Calculated properties

PET-MAD-S 1.6 (machine-learned potential) gives Ti3MgN2 (P63/mmc, #194) a VRH shear modulus G of 85.29 GPa, a VRH Young's modulus of 213.5 GPa, a C11 of 276.4 GPa, a C12 of 68.20 GPa, a C13 of 83.35 GPa and a C33 of 268.4 GPa.